Simulation summary

When Nb3MoC4 (space group I4/mmm) is calculated with DFT-r2SCAN, the crystal density is 7.961 g/cm^3, the mean NN distance is 2.223 angstrom, the unit-cell parameter a is 4.451 angstrom, the c is 8.901 angstrom and the ⟨dNN⟩ (Nb site, 6-fold coordination) is 2.225 angstrom.
When Ti4RuCu3 (space group Pmm2) is calculated with PET-OMat-S (machine-learned potential), the volume is 14.6 A^3/atom.
We ran vdW-DF-cx on ZrNbPd12Sb2 (space group I4/mmm) (remark: doubtful: it includes the strain energy of another functional's geometry) and found that its enthalpy of formation is -0.47 eV/atom.
When ordered AgIn0.5Ga0.5S2 (space group P-3m1) is calculated with DFT-PBEsol, the enthalpy of formation is -0.37 eV/atom.
When Pd5Cu3 (space group P6_3/mcm) is calculated with MACE-MPA-0 (machine-learned potential), the enthalpy of formation is 0.02 eV/atom.
We ran DFT-r2SCAN on KH2PO3Se (space group Cm) and found that its enthalpy of formation is -1.61 eV/atom.
When TiWMoCo (space group Imm2) (+0.5% uniaxial strain along [010]) is calculated with DFT-PBEsol, the average DOS within approximately ±0.2 eV of the Fermi level is 1.019 states/eV per atom, the average vF is 3.177 10⁵ m/s, the spin polarization around the Fermi energy is 6.43 %, the maximum local spin moment is 0.917 Bohr magnetons, the strain energy is 0.123 meV per atom and the axial stress under uniaxial loading (tensile positive) is 1.011 GPa.
When CH4As2Te (space group P2_1/c) is calculated with rVV10, the crystal density is 3.218 g/cm^3, the mean NN distance is 1.623 angstrom, the unit-cell parameter a is 4.276 angstrom, the b-axis length is 8.900 angstrom, the c is 16.26 angstrom and the β angle of the conventional unit cell is 101.9 degrees.
We ran MS-PBEl on LaCoSi2 (space group Cmcm) and found that its average DOS within approximately ±0.2 eV of the Fermi level is 0.559 states/eV per atom.
We ran r²SCAN+rVV10 on Co2Pt2Ni3Al7 (space group P4/mmm) and found that its average DOS within approximately ±0.4 eV of the Fermi level is 0.430 states/eV per atom.
We ran PBEsol+SOC on NdCuIn3 (space group I4mm) and found that its net magnetization is 0.70 μ_B/atom.
When ordered Cd0.6Mg0.4Se0.8Te0.2 (space group Imm2) is calculated with TM, the enthalpy of formation is -0.76 eV/atom.